{"compound": "H-transfer step from adsorbed AlH₃Br to the Mo(110) surface, AlH₃Br* → AlH₂Br* + H*", "method": "harmonic transition-state theory on RPBE//rev-vdW-DF2", "lg(k_rev/s⁻¹) at 300 °C, site-normalised, unit coverages": 8.7}
{"compound": "O₃* dissociation to O₂* and O* on the Ru(0001) surface at a Cp precoverage of 1.9 nm⁻²", "system": "slab cell with a surface area of 1.59 nm²", "method": "harmonic transition-state theory on RPBE//rev-vdW-DF2", "remark": "an adsorbed state may be short-lived; no saddle, as the path falls straight to the products; may be too fast, as any rise to the separated fragments isn't counted; a reactant or product has no intact minimum", "lg(k_rev/s⁻¹) at 300 °C, site-normalised, unit coverages": -11.4}
{"compound": "reaction AlH(CH3)2* → Al(CH3)2* + H* on Al-terminated θ-CuAl2(001) precovered with 2.2 acac per nm²", "system": "1.83 nm² cell, acac: acetylacetonate", "method": "harmonic transition-state theory on optB88-vdW//rev-vdW-DF2", "remark": "the same calculation in rev-vdW-DF2 missed its lab check on clean surfaces' barriers; the surface itself rearranges; the layer has a lower arrangement that the search missed; counts from the reactant's rearranged layer", "lg(k_rev/s⁻¹) at 300 °C, site-normalised, unit coverages": 8.9}
{"compound": "elementary reaction Si₃H₈* → SiH₃SiHSiH₃* + H* on the Si-terminated (111) surface of C54-phase TiSi₂ at a preadsorbed Cl coverage of 10.3 nm⁻²", "system": "slab cell with a surface area of 1.36 nm²", "method": "harmonic transition-state theory on r²SCAN+rVV10//rev-vdW-DF2", "remark": "the same calculation in rev-vdW-DF2 missed its lab check on clean surfaces' barriers; the surface itself rearranges; the layer rearranges into a lower form than its reference; an adsorbed state may be short-lived; the layer rearranges into a higher form than its reference, and a lower one may exist; the layer has a lower arrangement that the search missed; counts from the reactant's rearranged layer; the top may be too high, as its layer is in a higher form than the reactant's; may include a further rebuilding of the surface", "lg(k_rev/s⁻¹) at 300 °C, site-normalised, unit coverages": -3.9}
{"compound": "cleavage of hydrogen from surface-bound SiHOCH₃, with SiOCH₃ and H both staying adsorbed, on TaSi₂(101̄2) terminated by silicon", "method": "harmonic transition-state theory on optB88-vdW//rev-vdW-DF2", "remark": "the same calculation in rev-vdW-DF2 missed its lab check on barriers", "lg(k_rev/s⁻¹) at 300 °C, site-normalised, unit coverages": 11.0}
{"compound": "reaction Mo(NH2)Cp2* → MoCp2(NH)* + H* on Mo/N-terminated β-Mo2N(001)", "method": "harmonic transition-state theory on r²SCAN+rVV10//rev-vdW-DF2", "remark": "the same calculation in rev-vdW-DF2 missed its lab check on barriers; the program warned about an electronic state", "lg(k_rev/s⁻¹) at 300 °C, site-normalised, unit coverages": 1.6}
{"compound": "H atom transfer from adsorbed SiH₂Cl₂ to the Si-terminated (112) surface of tetragonal WSi₂, leaving SiHCl₂*", "method": "harmonic transition-state theory on RPBE//rev-vdW-DF2", "lg(k_rev/s⁻¹) at 300 °C, site-normalised, unit coverages": -0.2, "log10 of the reactive sticking probability at 300 °C": -7.8}
{"compound": "the reaction AlH3Cl* + RuCl3* → RuHCl3* + AlH2Cl* on Al-terminated RuAl(100)", "method": "harmonic transition-state theory on optB88-vdW//rev-vdW-DF2", "remark": "the same calculation in rev-vdW-DF2 missed its lab check on barriers; the barrier may be far too high, as the path may not begin at the reactant's lowest pose; no saddle was found on the path", "lg(k_rev/s⁻¹) at 300 °C, site-normalised, unit coverages": 5.7}